crystal & case & theory & remark & reaction threshold energy from thermochemistry at 0 K [eV] \\
\hline
gas-phase dissociative ionization e⁻ + Hf(NHtBu)(OMe)3 → Hf(OMe)3⁺ + NHtBu + 2 e⁻ & - & PBE0-D3(BJ)//ωB97X-D3(BJ) & not checked against measurements & 10.12 \\
gas-phase dissociative ionization e⁻ + ScCp2(SiH3) → ScCp2 + SiH3⁺ + 2 e⁻ & - & r²SCAN-D4//ωB97X-D3(BJ) & not checked against measurements & 10.68 \\
the gas-phase dissociative electron attachment e⁻ + ZrF3(NMe2) → ZrF3⁻ + NMe2 & - & CCSD(T)//ωB97X-D3(BJ) & not checked against measurements & 2.84 \\
gas-phase dissociative electron attachment e⁻ + MnCp(CO)2(OH2) → MnCp(CO)(OH2)⁻ (as loosely held pieces) + CO & - & B2GP-PLYP-D3(BJ)//ωB97X-D3(BJ) & not checked against measurements; the double hybrid and the other functionals disagree & 1.95 \\
gas-phase dissociative ionization e⁻ + SiI(NMe2)2 → Si(NMe2)2⁺ + I + 2 e⁻ & - & CCSD(T)//ωB97X-D3(BJ) & not checked against measurements & 8.92 \\
the gas-phase dissociative electron attachment e⁻ + MoCl5(SH) → MoCl5⁻ + SH & - & CCSD(T)//ωB97X-D3(BJ) & not checked against measurements; some of this molecule's thresholds have a large triples correction & -3.35 \\
gas-phase dissociative ionization e⁻ + YCp2H → YCp2⁺ + H + 2 e⁻ & - & B2GP-PLYP-D3(BJ)//ωB97X-D3(BJ) & not checked against measurements & 7.85 \\
the gas-phase dissociative ionization e⁻ + GaCl2(iPr-amd) → GaCl(iPr-amd)⁺ + Cl + 2 e⁻ & iPr-amd: N,N'-diisopropylacetamidinato & PBE0-D3(BJ)//ωB97X-D3(BJ) & not checked against measurements & 10.37 \\
the gas-phase dissociative ionization e⁻ + Pt(vtms)(CO)2 → Pt(vtms)(CO) + CO⁺ + 2 e⁻ & vtms: vinyltrimethylsilane & ωB97M-V//ωB97X-D3(BJ) & not checked against measurements & 15.52 \\
reaction Ni(CO)$_3$(OH$_2$)(g) + e⁻ → Ni(CO)$_3$(g) + H$_2$O⁺(g) + 2e⁻ & - & CCSD(T)//ωB97X-D3(BJ) & not checked against measurements; some of this molecule's thresholds have a large triples correction & 12.88 \\
gas-phase e⁻ + TiCl$_4$(C5H5N) → [TiCl$_3$(C5H5N)]⁺ + Cl + 2 e⁻ & py: pyridine & B2GP-PLYP-D3(BJ)//ωB97X-D3(BJ) & not checked against measurements & 9.90 \\
gas-phase dissociative electron attachment e⁻ + ScEt3 → ScEt2 + C2H5⁻ & - & CCSD(T)//ωB97X-D3(BJ) & not checked against measurements & 3.29 \\
gas-phase dissociative electron attachment e⁻ + IrMe(CO)3 → Ir(CO)3⁻ + CH3 & - & CCSD(T)//ωB97X-D3(BJ) & not checked against measurements & 0.26 \\
gas-phase dissociative ionization e⁻ + Se(OiPr)2 → Se(OiPr)⁺ + OiPr + 2 e⁻ & - & PBE0-D3(BJ)//ωB97X-D3(BJ) & not checked against measurements & 10.68 \\
gas-phase dissociative ionization e⁻ + Hf(NH2)(NMe2) → Hf(NH2) + NMe2⁺ (rearranged) + 2 e⁻ & - & r²SCAN-D4//ωB97X-D3(BJ) & not checked against measurements & 9.66 \\
the gas-phase dissociative ionization e⁻ + Ru(NMe2)3 → Ru(NMe2)2 + NMe2⁺ (rearranged) + 2 e⁻ & - & PBE0-D3(BJ)//ωB97X-D3(BJ) & not checked against measurements & 8.87 \\